| Formula | System | Method | Remark | out-of-plane separation Δz between the film's outermost cations and the electrode's terminating plane [Å] | Buckling of the interfacial electrode plane [Å] | Areal Bader charge density of the nearer half of the electrode [e/nm²] | Average Bader charge of the film's outermost F atoms [e] | Average Bader charge of the film's outermost O atoms [e] | Height of the film's outermost F atom relative to its last cation plane [Å] |
|---|---|---|---|---|---|---|---|---|---|
| shorted metal-ferroelectric-metal structure of Pca2_1 ZrO2(001) with Ti-terminated TiN(111) as top and bottom electrodes | 8 cation planes thick, rock-salt TiN strained to fit the film, abrupt single-domain model, polarization counted from cubic fluorite, with 1/2 F added for each outermost cation at its top interface, polarized toward the top interface, at the interface that the polarization points toward | r2SCAN+rVV10 | not checked against measurements | 2.70 | 0.16 | 6.07 | -0.82 | -1.37 | 0.71 |